Calculated properties

[TPSS] Y₃PdMg₂ (P4/mmm): density of states within about 0.2 eV of the Fermi energy = 0.892 states/eV per atom
[DFT-LDA] Mn₂NiAl₃ (P4/mmm) (remark: doubtful: it includes the strain energy of another functional's geometry): enthalpy of formation = -0.35 eV atom⁻¹
[r2SCAN meta-GGA] PtAl₃ (P2₁/m): computed VBM–CBM gap = 0.00 eV
[DSH] Sr₄P₂ClBr (P2/m): computed VBM–CBM gap = 2.88 eV
[DFT (PBEsol)] In₃AlAs₄ (I4̄2m): bulk modulus = 60 GPa
[r2SCAN meta-GGA] Sn (Cmcm) (remark: without LO-TO splitting): highest phonon wavenumber at q = 0 (without LO–TO splitting) = 204 cm^-1; vs expt.: Sn (β-Sn, I41/amd): highest zone-centre phonon = 126.6 cm⁻¹ (Γ5 mode, zero-pressure value of fit to pressure data, Raman spectroscopy)
[HSEsol] CaLaAuGa (F-43m): bulk modulus = 60 GPa
[HISS] Nb₂NiSi₂ (Immm) (remark: without LO-TO splitting): highest phonon wavenumber at q = 0 (without LO–TO splitting) = 506 cm^-1